{"formula": "A-lanthana", "case": "vacancy–Hf complex (Va_La–Hf_La)", "xc": "HSE", "remark": "shallow levels aren't counted", "max. stable charge state [e]": 1}
{"formula": "C22H24La2O16", "sg": "P-1", "xc": "r2SCAN+rVV10", "exfoliation energy (E_exf) [meV/Å^2]": 23.0, "exfoliation energy [meV per atom]": 25, "ionisation energy I of the free-standing layer [eV]": 6.49, "depth of the monolayer conduction band minimum below the vacuum level [eV]": 2.59}
{"formula": "4H-silicon carbide", "sg": "P6_3mc", "case": "Sc–P complex (Sc_Si–P_C)", "xc": "r²SCAN", "(+1/0) donor level above the valence band [eV]": 0.06}
{"formula": "K3GaTe3", "sg": "P21/c", "case": "(100) surface, ending in KTe over K, from the bulk band edges", "xc": "r2SCAN+rVV10", "ionisation energy [eV]": 4.18}
{"formula": "Sr6Y2Al4O15", "sg": "C2", "case": "La on Sr's site, site 2b at 0 0.94 0.5, in the growth that favours it most", "xc": "r2SCAN with HSE06 band edges", "remark": "further charges may be stable", "E_f(q = +1, E_F = E_VBM) [eV]": -4.21, "E_f(q = -1, E_F = E_VBM) [eV]": 7.04}
{"formula": "W2MoSe2S4", "sg": "P-6m2", "case": "vacant Se site", "xc": "HSE", "(0/−1) acceptor level above the valence band [eV]": 1.35, "(0/−1) acceptor level below the conduction band [eV]": 0.12}
{"formula": "BiSbTe3", "sg": "P2/m", "case": "Cr substituting for Bi", "xc": "r2SCAN+rVV10 with HSE06 band edges", "(0/−1) acceptor level above the valence band [eV]": 0.51, "(0/−1) acceptor level below the conduction band [eV]": 0.12}
{"formula": "strontium yttrium oxide", "sg": "Fd-3m", "case": "vacant Sr site", "xc": "HSE", "(+4/+3) transition level above the valence band [eV]": 0.60, "(+4/+3) transition level below the conduction band [eV]": 4.67, "(−1/−2) double acceptor level above the valence band [eV]": 1.37, "(−1/−2) double acceptor level below the conduction band [eV]": 3.91}
{"formula": "CuHg2BS4", "sg": "I-4", "case": "vacant S site, in the growth regime where the defect forms most readily", "xc": "r2SCAN with HSE06 band edges", "remark": "further charges may be stable", "E_f(q = +2, E_F = E_VBM) [eV]": -0.11, "E_f(q = 0, E_F = E_VBM) [eV]": 0.49}
{"formula": "La2Ni2Zn", "sg": "Immm", "case": "(101) face, half a layer of Zn termination above La", "xc": "r²SCAN", "directionally averaged tensile surface stress [N/m]": 1.4}
{"formula": "magnesium metaphosphate", "sg": "C2/c", "case": "F substituting for O, 8f (0.03, 0.38, 0.4)", "xc": "DD-RSH-CAM", "(+1/−1) transition level above the valence band [eV]": 7.19, "(+1/−1) transition level below the conduction band [eV]": 3.51}
{"formula": "TaNbC", "sg": "C2/m", "case": "(20-1) face, Nb termination above C", "xc": "r²SCAN", "surface energy γ [J m⁻²]": 2.58}
{"formula": "RuZn3", "sg": "I4/mmm", "case": "(101) face, Zn termination above Zn and Ru", "xc": "r²SCAN", "workfunction [eV]": 4.23}
{"formula": "Y3Ni2In3", "sg": "P-62m", "case": "(11-20) face, 2 Ni termination above Y and, on the other side, 2 In termination above In", "xc": "r²SCAN", "mean specific surface energy [J m⁻²]": 1.25, "mean direction-averaged surface stress (tensile positive) [N/m]": 0.9}
{"formula": "Sr2ScGaS5", "sg": "Cmc21", "case": "Si on Ga's site, in the growth that favours it most", "xc": "r2SCAN with HSE06 band edges", "E_f(q = +1, E_F = E_VBM) [eV]": -1.38, "E_f(q = 0, E_F = E_VBM) [eV]": 1.02}
{"formula": "Ta2V0.75Ni0.25O6", "sg": "P4_2/mnm", "case": "random solid solution", "xc": "r2SCAN+U", "average V–O bond length [Å]": 2.12, "average Ni–O bond length [Å]": 2.09}
{"formula": "BaLaRh4", "sg": "F-43m", "case": "(111) face, Ba termination above 3 Rh", "xc": "r²SCAN", "workfunction [eV]": 1.55}
{"formula": "BaGeSiS4", "sg": "P2_1/m", "case": "vacant S site, Wyckoff position 4f (0.29, 0.5, 0.59), growth conditions most favorable for the defect", "xc": "r2SCAN+rVV10 with HSE06 band edges", "remark": "further charges may be stable", "formation energy with the Fermi level at midgap [eV]": 1.72}
{"formula": "digallium pentatelluride", "sg": "Cmc2_1", "case": "excess electron self-trapped as a small polaron", "xc": "r2SCAN+rVV10", "remark": "no self-trapped carrier was found", "self-trapping energy [eV]": 0.00}
{"formula": "Ta5Ni4P4", "sg": "I4/m", "case": "(001) face, Ta5Ni4P4 termination above Ta5Ni4P4", "xc": "r²SCAN", "workfunction [eV]": 4.38}
{"formula": "InSiTe", "sg": "R-3m", "case": "As substituting for Te", "xc": "HSE", "(0/−1) acceptor level above the valence band [eV]": 0.03, "(0/−1) acceptor level below the conduction band [eV]": 0.87}
{"formula": "Ca3MgO4", "sg": "Cmmm", "case": "native Ca interstitial", "xc": "r2SCAN with HSE06 band edges", "remark": "further charges may be stable", "unpaired-electron count n_unp at a net charge of +2": 0.00, "unpaired-electron count n_unp at a net charge of +1": 1, "unpaired-electron count n_unp at a net charge of 0": 0.00}
{"formula": "Al0.125B0.875N", "sg": "P6_3/mmc", "case": "random solid solution", "xc": "r2SCAN+rVV10", "remark": "The cell didn't keep the structure that is given, since its atoms moved up to 1.1 Å from their sites, so its values are those of a distorted form", "mixing energy per atom (ΔE_mix) [meV per atom]": 128.9, "regular solution parameter Ω [eV per shared site]": 2.357, "crystal density [g/cm³]": 2.39, "volume in excess of the Vegard's law prediction [%]": 2.2}
{"formula": "Mg2GaSbN4", "sg": "Pmn2_1", "case": "vacant N site, 2a site at (0, 0.34, 0.13)", "xc": "r2SCAN with HSE06 band edges", "remark": "further charges may be stable", "(+2/+1) double donor level above the valence band [eV]": 0.16, "(+2/+1) double donor level below the conduction band [eV]": 2.48}
{"formula": "MnTe3", "sg": "P2_1/c", "xc": "r2SCAN+rVV10", "shortest distance between atoms in adjacent layers [Å]": 3.95}
{"formula": "HgBeSe2", "sg": "I-42d", "xc": "r²SCAN", "ΔH_f [eV/atom]": -0.57}
{"formula": "sodium zirconium chloride", "sg": "R-3", "xc": "r2SCAN+rVV10", "average volume per atom [Å3/atom]": 25.5}
{"formula": "Dy2Pd2In", "sg": "P4/mbm", "case": "(110) face, half a layer of In termination above Dy", "xc": "r²SCAN", "directionally averaged tensile surface stress [N/m]": 1.1}
{"formula": "LaScGa2Al2", "sg": "P-3m1", "case": "(10-10) face, half a layer of LaSc termination above GaAl", "xc": "r²SCAN", "out-of-plane displacement of outer lanthanum atoms (positive away from the slab centre) [Å]": -0.20, "out-of-plane displacement of outer scandium atoms (positive away from the slab centre) [Å]": -0.27}
{"formula": "alpha-NbPd3", "case": "(001) face, half a layer of Pd termination above NbPd", "xc": "r²SCAN", "directionally averaged tensile surface stress [N/m]": 2.4}
{"formula": "K2Na(CO3)(HCO3)·2H2O", "sg": "Pnma", "case": "(011) surface, ending in OH over H", "xc": "r2SCAN+rVV10", "occupied surface-state level above the bulk VBM [eV]": 0.44, "directionally averaged tensile surface stress [N/m]": 0.1}
{"formula": "zinc telluride", "case": "interstitial Mn diffusion, charge state +1, unpaired electrons: 4", "xc": "HSE", "remark": "this method missed its lab check", "three-dimensional diffusion barrier [eV]": 0.47}